DFT results

Formula, System, Functional, Bader charge on the adsorbate (net) [e], Work function shift upon adsorption [eV], Highest harmonic vibrational frequency of the adsorbate [1/cm]
adsorbed SiHI₂ on the silicon-terminated (111) surface of CoSi₂ already bearing 1.8 PF₃ per square nanometer, lateral cell area: 1.12 nm², rev-vdW-DF2, -0.04, 0.12, 2086